Simulation summary

HISS run on interstitial H near the amorphous SiO2/β-Ga2O3(-201) interface, 1.6 Å into the amorphous SiO2 from interface 2, bonded to 1 O at charge +1, bonded to 1 Ga at charge -1, Fermi level at the VBM of β-Ga2O3, against H2 molecules (remark: one site in one model; not checked against measurements) finished: ΔHf (q = -1) = 4.66 eV
rev-vdW-DF2 run on SiH3 adsorbed on Ru/Si-terminated CsCl-type RuSi(110) precovered with 8.2 CH3 per nm², 0.97 nm² surface supercell (remark: this method missed its lab check on clean surfaces; the surface itself rearranges; the layer rearranges into a higher form than its reference, and a lower one may exist) finished: energy of formation from SiH4(g) and H2(g) = -0.33 eV, adsorption energy difference from the bare surface (positive if weaker) = 1.00 eV
r2SCAN+rVV10//rev-vdW-DF2 run on CH2CH2OH* on Ir(111) bearing 2.5 pre-adsorbed N,N′-dimethylacetamidinate (Me-amd) ligands per nm², 1.61 nm² cell, Me-amd: N,N'-dimethylacetamidinate (remark: the same calculation in rev-vdW-DF2 missed its lab check on clean surfaces) finished: formation energy E_f with respect to gaseous CH4, H2O and H2 = 1.51 eV
r2SCAN+rVV10//rev-vdW-DF2 run on Al(C2H5) on the Al/Cu-terminated (101) facet of the θ phase of CuAl2 (remark: the same calculation in rev-vdW-DF2 missed its lab check) finished: formation energy (reference species: Al(s), CH4(g), H2(g)) = 0.91 eV